Computed values

Formula  Space group  Theory  Result
WRh5Pt2  I4/mmm  r²SCAN  density of states at the Fermi level 0.63 per eV per atom
RhFe₂  Cmmm  r²SCAN  shear modulus of elasticity 107 GPa; elastic modulus (E) 274 GPa; transverse contraction ratio 0.28; D_calc 9.24 g/cm³; bulk modulus B 210 GPa; universal elastic anisotropy (AU) 0.19
LiTiON  Pmmn  r²SCAN  effective electron mass in the a direction 0.89 m_0; electron effective mass along the b axis 1.0 m_0; effective electron mass in the c direction 1.8 m_0
InAuAs₂  P2/m  r²SCAN  density of states at the Fermi level 0.38 per eV per atom